Simulation summary

compound; case; theory; remark; result
hydroxylated monoclinic ZrO2(-111), with 4.5 bridging OH per nm²; "reaction [C2H5O]* + HfCl4 → Cl* + [C2H5O]HfCl3 at a full inhibitor layer of ethanol (bound by EtOH + OH* → C2H5O* + H2O; 4.5 per nm²), less one molecule per cell,, 1.33 nm² cell, gas at 10 Pa"; transition-state theory on HSE06-D3(BJ)//r2SCAN+rVV10; "not checked against measurements; no saddle was found; the products lie above the transition state; with estimated vibrations"; "log10(net TOF / s⁻¹) at 150 °C, without competing reactions -14.9; log10(net TOF / s⁻¹) at 250 °C, without competing reactions -8.3; log10(net TOF / s⁻¹) at 350 °C, without competing reactions -4.0"
bare Cu(111) slab; "reaction [I]* + HfCl4 → Cl* + [I]HfCl3 at a full inhibitor layer of iodoethane (bound by EtI → C2H5* + I*; 2.7 per nm²), lateral cell area 1.48 nm², under 10 Pa of gas"; transition-state theory on r2SCAN+rVV10; "not checked against measurements; from a constrained structure, not a true saddle; the products lie above the transition state; the top may be a constrained point on the way into the layer; with estimated vibrations"; "log10(net TOF / s⁻¹) at 150 °C, without competing reactions -7.3; log10(net TOF / s⁻¹) at 250 °C, without competing reactions -5.0; log10(net TOF / s⁻¹) at 350 °C, without competing reactions -3.5"
methyl-functionalized amorphous SiO2 (model of SiOCH) with 2.8 Si-CH3/nm² and 1.4 OH/nm²; "reaction Ru(tmm)(CO)3 → Ru(tmm)(CO)2* + CO (Ru(tmm)(CO)3 = tricarbonyl(trimethylenemethane)ruthenium) at a full inhibitor layer of bis(dimethylamino)dimethylsilane (bound by SiMe2(NMe2)2 + H* → SiC4H12N* + C2H7N; 0.7 per nm²), lateral cell area 1.45 nm², under 10 Pa of gas"; transition-state theory on optB88-vdW//r2SCAN+rVV10; "not checked against measurements; from a constrained structure, not a true saddle; one patch of a glass that a learned potential made; the constraint may raise the top; the slab may have a lower form; with estimated vibrations"; "log10(net TOF / s⁻¹) at 150 °C, without competing reactions -22.9; log10(net TOF / s⁻¹) at 250 °C, without competing reactions -18.7; log10(net TOF / s⁻¹) at 350 °C, without competing reactions -15.7"
bare Ru(0001) slab; "reaction [C2H3O2]* + Ru(EtCp)(NC4H4) → EtCp* + [C2H3O2]Ru(NC4H4)* (Ru(EtCp)(NC4H4) = (ethylcyclopentadienyl)(pyrrolyl)ruthenium) at a full inhibitor layer of acetic acid (bound by AcOH → C2H3O2* + ½ H2; 7.6 per nm²), less one molecule per cell,, lateral cell area 1.57 nm², under 10 Pa of gas"; transition-state theory on optB88-vdW//r2SCAN+rVV10; "not checked against measurements; from a constrained structure, not a true saddle; the final products' energy is unknown; with estimated vibrations"; "log10(net TOF / s⁻¹) at 150 °C, without competing reactions -51.7; log10(net TOF / s⁻¹) at 250 °C, without competing reactions -42.0; log10(net TOF / s⁻¹) at 350 °C, without competing reactions -35.5"
bare W(110) slab; "reaction [C2H5S]* + Mo(CO)6 → [C2H5S]Mo(CO)5* + CO at a full inhibitor layer of ethanethiol (bound by EtSH → C2H5S* + ½ H2; 6.1 per nm²), lateral cell area 1.48 nm², under 10 Pa of gas"; transition-state theory on r2SCAN+rVV10; "not checked against measurements; from a constrained structure, not a true saddle; the final products' energy is unknown; with estimated vibrations"; "log10(net TOF / s⁻¹) at 150 °C, without competing reactions -51.4; log10(net TOF / s⁻¹) at 250 °C, without competing reactions -42.1; log10(net TOF / s⁻¹) at 350 °C, without competing reactions -35.7"
Si(100)-2×1 fully covered by H–Si–Si–OH dimers with the same orientation along the row; reaction Mo(CO)6 → Mo(CO)5* + CO, lateral cell area 1.18 nm², under 10 Pa of gas; transition-state theory on HSE06-D3(BJ)//r2SCAN+rVV10; r2SCAN+rVV10 missed its lab check on sticking probabilities; "log10(net TOF / s⁻¹) at 150 °C, without competing reactions -10.4; log10(net TOF / s⁻¹) at 250 °C, without competing reactions -8.5; log10(net TOF / s⁻¹) at 350 °C, without competing reactions -7.1; log10(net TOF / s⁻¹) at 450 °C, without competing reactions -6.1"
amorphous Al2O3 with 7.2 OH per nm²; "reaction O-H* + WCl5 → O-WCl4* + HCl at a full inhibitor layer of acetylacetone (enol) (bound by Hacac + OH* → C5H7O2* + H2O; 3.6 per nm²), less one molecule per cell,, 1.11 nm² cell, gas at 10 Pa"; transition-state theory on rev-vdW-DF2//r2SCAN+rVV10; "not checked against measurements; a product has no bond to the surface, and might desorb; a surface atom is drawn up, over an unknown barrier; from a constrained structure, not a true saddle; one patch of a glass that a learned potential made; the slab has a lower form; the top may be a constrained point on the way into the layer; with estimated vibrations"; "log10(net TOF / s⁻¹) at 250 °C, without competing reactions 0.6; log10(net TOF / s⁻¹) at 400 °C, without competing reactions 0.2; log10(net TOF / s⁻¹) at 550 °C, without competing reactions 0.0"
amorphous HfO2 with 6.7 OH per nm²; "reaction [C2H5S]* + Hf(NMe2)4 → NMe2* + [C2H5S]Hf(NMe2)3 (Hf(NMe2)4 = tetrakis(dimethylamido)hafnium) at a full inhibitor layer of ethanethiol (bound by EtSH + OH* → C2H5S* + H2O; 3.3 per nm²), less one molecule per cell,, 1.19 nm² cell, gas at 10 Pa"; transition-state theory on ωB97M-V//r2SCAN+rVV10; "not checked against measurements; an unconfirmed saddle; in the adsorbed product the ligand only bridges to the surface; one patch of a glass that a learned potential made; the separated products may be too high; with estimated vibrations"; "log10(net TOF / s⁻¹) at 150 °C, without competing reactions -1.8; log10(net TOF / s⁻¹) at 250 °C, without competing reactions -2.8; log10(net TOF / s⁻¹) at 350 °C, without competing reactions -3.5"
clean TiN (100) facet; "reaction [C2H3O2]* + Ru(EtCp)2 → EtCp* + [C2H3O2]Ru(EtCp)* (Ru(EtCp)2 = bis(ethylcyclopentadienyl)ruthenium) at a full inhibitor layer of acetic acid (bound by AcOH → C2H3O2* + ½ H2; 5.6 per nm²), lateral cell area 1.78 nm², under 10 Pa of gas"; transition-state theory on r2SCAN+rVV10; "not checked against measurements; from a constrained structure, not a true saddle; the final products' energy is unknown; with estimated vibrations"; "log10(net TOF / s⁻¹) at 150 °C, without competing reactions -52.4; log10(net TOF / s⁻¹) at 250 °C, without competing reactions -42.6; log10(net TOF / s⁻¹) at 350 °C, without competing reactions -35.8"
amorphous TiO2 with 4.1 OH per nm²; "reaction [C4H9S]* + Ru(tmm)(CO)3 → [C4H9S]Ru(tmm)(CO)2* + CO (Ru(tmm)(CO)3 = tricarbonyl(trimethylenemethane)ruthenium) at a full inhibitor layer of butanethiol (bound by BuSH + OH* → C4H9S* + H2O; 2.7 per nm²), less one molecule per cell,, 1.46 nm² cell, gas at 10 Pa"; transition-state theory on r2SCAN+rVV10; "not checked against measurements; from a constrained structure, not a true saddle; one patch of a glass that a learned potential made; with estimated vibrations"; "log10(net TOF / s⁻¹) at 150 °C, without competing reactions -5.0; log10(net TOF / s⁻¹) at 250 °C, without competing reactions -4.1; log10(net TOF / s⁻¹) at 350 °C, without competing reactions -3.5"
a-Ta2O5 (4.7 OH/nm²) after the reaction O-H* + Ru(tmm)(CO)3 → O-Ru(CO)3(tmm·H)*; reaction Ru(CO)3(tmm·H)* + H2 → RuH(CO)3* + tmm·H2, lateral cell area 1.27 nm², under 10 Pa of gas; transition-state theory on optB88-vdW//r2SCAN+rVV10; "not checked against measurements; one patch of a glass that a learned potential made; the slab has a lower form; with estimated vibrations"; "log10(net TOF / s⁻¹) at 150 °C, without competing reactions -10.8; log10(net TOF / s⁻¹) at 250 °C, without competing reactions -8.2; log10(net TOF / s⁻¹) at 350 °C, without competing reactions -6.4; log10(net TOF / s⁻¹) at 450 °C, without competing reactions -5.1"
non-crystalline Si3N4 with 4.3 surface NH2 and 4.3 surface NH per square nanometer; "reaction [C2H3O2]* + Mo(MeCp)(CO)2(NO) → [C2H3O2]Mo(MeCp)(CO)(NO)* + CO (Mo(MeCp)(CO)2(NO) = dicarbonyl(methylcyclopentadienyl)(nitrosyl)molybdenum) at a full inhibitor layer of acetic acid (bound by AcOH + NH2* → C2H3O2* + NH3; 4.3 per nm²), lateral cell area 1.16 nm², under 10 Pa of gas"; transition-state theory on HSE06-D3(BJ)//r2SCAN+rVV10; "not checked against measurements; an unconfirmed saddle; its edge-sharing tetrahedra may be unusually reactive; one patch of a glass that a learned potential made; the slab has a lower form; with estimated vibrations"; "log10(net TOF / s⁻¹) at 150 °C, without competing reactions -16.3; log10(net TOF / s⁻¹) at 250 °C, without competing reactions -13.5; log10(net TOF / s⁻¹) at 350 °C, without competing reactions -11.6"
model native oxide of Cu: Cu2O(100), bridging OH coverage 5.6 per nm²; "reaction [C6H6N]* + Ru(EtCp)2 → EtCp* + [C6H6N]Ru(EtCp) (Ru(EtCp)2 = bis(ethylcyclopentadienyl)ruthenium) at a full inhibitor layer of aniline (bound by aniline + OH* → C6H6N* + H2O; 4.2 per nm²), lateral cell area 1.43 nm², under 10 Pa of gas"; transition-state theory on r2SCAN+rVV10; "not checked against measurements; a surface atom is drawn up, over an unknown barrier; from a constrained structure, not a true saddle; the final products' energy is unknown; with estimated vibrations"; "log10(net TOF / s⁻¹) at 150 °C, without competing reactions -57.0; log10(net TOF / s⁻¹) at 250 °C, without competing reactions -46.2; log10(net TOF / s⁻¹) at 350 °C, without competing reactions -38.8"
bare Co(0001) slab; reaction MoOF4 → MoF4* + O*, lateral cell area 0.84 nm², under 10 Pa of gas; transition-state theory on r2SCAN+rVV10; "this method missed its lab check on sticking probabilities; a higher saddle may lie on the way; a lower path may exist; a structure isn't fully relaxed; the adsorbed molecule has a nearly broken bond; the product can fall back, so it assumes a further step that takes 1 s; with estimated vibrations"; "log10(net TOF / s⁻¹) at 150 °C, without competing reactions -2.3; log10(net TOF / s⁻¹) at 250 °C, without competing reactions -1.8; log10(net TOF / s⁻¹) at 350 °C, without competing reactions -1.6; log10(net TOF / s⁻¹) at 450 °C, without competing reactions -2.1"